DFT results

| Formula | Symmetry | System | Method | Result |
|---|---|---|---|---|
| Ni2P | P-62m | on the lattice of Mn2P | PBE | mean NN distance 2.304 Å; average distance from the Ni site to its first coordination shell 2.489 Å |
| Sc2InN3 | I4/mmm | -1.5% (001) biaxial strain, out-of-plane dimension fixed | PBE | mean NN distance 2.226 Å; shortest bond length from In to its first coordination sphere 2.254 Å; distance from indium to the furthest atom in its first coordination sphere 2.377 Å |
| Mn2CoNi | P4/mmm | +1.2% [100]/[001] shear strain | PBEsol | mean NN distance 2.448 Å; shortest bond length from Ni to its first coordination sphere 2.468 Å; distance from nickel to the furthest atom in its first coordination sphere 2.488 Å |
| Fe2CoPd | R3m | using the Fe2CoNi cell parameters | PBE | mean NN distance 2.459 Å; average distance from the Pd site to its 12 nearest neighbors 2.566 Å |